When TS3 (aqueous Si–Sn cleavage by HF2⁻, SiH2(OH)-SnH3 cluster model of SiGeSn) (3 further explicit waters, etchant at 1 mol/L, direct path with no adduct; at this point: H transfer) is calculated with B3LYP-D4/C-PCM, the Si(central)–Sn(leaving) bond length is 5.341 Å and the magnitude of the imaginary frequency ν‡ is 565 cm^-1.

When the first transition state in the aqueous cleavage of the Si-Sn bond of SiH3-SnH3 (a cluster model of SiGeSn) by HF2⁻ (3 further explicit waters, etchant at 1 mol/L, associative path; at this point: Si-F forms) is calculated with B3LYP-D4/C-PCM, the Si(central)–Sn(leaving) bond length is 2.637 Å, the magnitude of the imaginary frequency ν‡ is 135 cm^-1, the interatomic distance r(Si-F) for the developing bond is 2.256 Å and the ∠(incoming group···central atom–leaving group) is 179 °.

When the intermediate in the aqueous oxidation of the Si-Sn bond of SiF3-SnH3 (a cluster model of SiGeSn) by peracetic acid (3 further explicit waters, etchant at 1 mol/L, multistep oxidation; at this point: adduct) is calculated with B3LYP-D4/C-PCM, the Si(central)–Sn(leaving) bond length is 2.610 Å, the length of the new Si-O bond is 1.798 Å and the angle between the newly formed bond and the leaving-group bond is 83 °.

When TS3 (aqueous Si–Sn cleavage by HF2⁻, SiH3-SnH3 cluster model of SiGeSn) (3 further explicit waters, etchant at 1 mol/L, associative path; at this point: Si-F forms and H transfer) is calculated with B3LYP-D4/C-PCM, the Si(central)–Sn(leaving) bond length is 4.419 Å, the magnitude of the imaginary frequency ν‡ is 144 cm^-1, the interatomic distance r(Si-F) for the developing bond is 2.302 Å and the ∠(incoming group···central atom–leaving group) is 90 °.

When the third transition state in the aqueous oxidation of the Si-Sn bond of Si(OH)3-SnH3 (a cluster model of SiGeSn) by H2O2 (3 further explicit waters, etchant at 1 mol/L, multistep oxidation; at this point: Sn-O forms, O-O breaks and H transfer) is calculated with B3LYP-D4/C-PCM, the Si(central)–Sn(leaving) bond length is 4.480 Å and the magnitude of the imaginary frequency ν‡ is 465 cm^-1.

We ran B3LYP-D4/C-PCM on the fourth transition state in the aqueous cleavage of the Si-Sn bond of SiF3-SnH3 (a cluster model of SiGeSn) by HF2⁻ (3 further explicit waters, etchant at 1 mol/L, associative path; at this point: H transfer) and found that its Si(central)–Sn(leaving) bond length is 4.433 Å and its magnitude of the imaginary frequency ν‡ is 1313 cm^-1.

When the first transition state in the aqueous oxidation of the Si-Sn bond of Si(OH)3-SnH3 (a cluster model of SiGeSn) by HO2⁻ (3 further explicit waters, etchant at 1 mol/L, multistep oxidation; at this point: Si-O forms) is calculated with B3LYP-D4/C-PCM, the Si(central)–Sn(leaving) bond length is 2.578 Å, the magnitude of the imaginary frequency ν‡ is 88 cm^-1, the interatomic distance r(Si-O) for the developing bond is 2.240 Å and the ∠(incoming group···central atom–leaving group) is 80 °.